DFT results

1. In2AlAs2Sb (P3m1, no. 156), Si_Sb, site fraction 1/4: LDA computed energy gap between occupied and unoccupied states 0.000 eV